Computed values

1. monoclinic Se2S7 (C2, No. 5), As dopant on a Se site: the study of a defect (r2SCAN+rVV10, against HSE06's band edges) defect's formation energy in mid-gap, under the growth that favours it 1.17 eV
2. tetragonal AuZnAgSiTe4 (I-4, No. 82), H interstitial defect: the study of a defect (r2SCAN, against HSE06's band edges) defect's formation energy in mid-gap, under the growth that favours it 1.52 eV
3. orthorhombic Al3AsP2 (Imm2, No. 44), H interstitial defect: the study of a defect (r2SCAN+rVV10, against HSE06's band edges) defect's formation energy in mid-gap, under the growth that favours it 2.03 eV
4. monoclinic BaSi2O5 (C2/c, No. 15), Cl interstitial defect: the study of a defect (r2SCAN, against HSE06's band edges) defect's formation energy in mid-gap, under the growth that favours it 1.65 eV, mid-gap cost of interstitial Cl from its element 0.29 eV
5. zircon-type HfSiO4, F interstitial defect: the study of a defect (r2SCAN, against HSE06's band edges, with one trapped carrier's self-interaction removed) defect's formation energy in mid-gap, under the growth that favours it 2.39 eV, mid-gap cost of interstitial F from its element -0.33 eV
6. Cu3PSe4 (Pmn21), interstitial H: the study of a defect (r2SCAN, against HSE06's band edges) defect's formation energy in mid-gap, under the growth that favours it 1.79 eV
7. hexagonal ordered W0.5Mo0.5S2 (P-6m2, No. 187), H interstitial defect: the study of a defect (r2SCAN+rVV10, against HSE06's band edges, with one trapped carrier's self-interaction removed) defect's formation energy in mid-gap, under the growth that favours it 2.09 eV
8. α-quartz GeO2, Ga dopant on a Ge site: the study of a defect (r2SCAN, against HSE06's band edges, with one trapped carrier's self-interaction removed) defect's formation energy in mid-gap, under the growth that favours it 1.65 eV
9. rhombohedral Ge6Si65Sb4 (R3, No. 146), P dopant on a Si site: the study of a defect (r2SCAN, against HSE06's band edges) defect's formation energy in mid-gap, under the growth that favours it -0.55 eV
10. Be2GaPN4 (I-4), interstitial Na: the study of a defect (r2SCAN, against HSE06's band edges) defect's formation energy in mid-gap, under the growth that favours it 5.93 eV, mid-gap cost of interstitial Na from its element 5.70 eV
11. monoclinic MgC2O4 (P21/c, No. 14), N dopant on an O site: the study of a defect (r2SCAN, against HSE06's band edges) defect's formation energy in mid-gap, under the growth that favours it 3.26 eV
12. rhombohedral Ba3Si2Te6 (R-3c, No. 167), H interstitial defect: the study of a defect (r2SCAN, against HSE06's band edges) defect's formation energy in mid-gap, under the growth that favours it 1.71 eV
13. orthorhombic ZnDyCsSe3 (Cmcm, No. 63), As dopant on a Se site: the study of a defect (r2SCAN, against HSE06's band edges, with one trapped carrier's self-interaction removed) defect's formation energy in mid-gap, under the growth that favours it 0.28 eV
14. orthorhombic Tm2Te3 (Fddd, No. 70), H interstitial defect: the study of a defect (r2SCAN, against HSE06's band edges) defect's formation energy in mid-gap, under the growth that favours it 1.79 eV, formation energy of interstitial H⁺ at the valence-band top 1.18 eV
15. rhombohedral CuDyS2 (R-3m, No. 166), P dopant on a S site: the study of a defect (r2SCAN, against HSE06's band edges) defect's formation energy in mid-gap, under the growth that favours it 2.11 eV
16. rhombohedral ScLiS2 (R-3m, No. 166), P dopant on a S site: the study of a defect (r2SCAN+rVV10, against HSE06's band edges, with one trapped carrier's self-interaction removed) defect's formation energy in mid-gap, under the growth that favours it 1.26 eV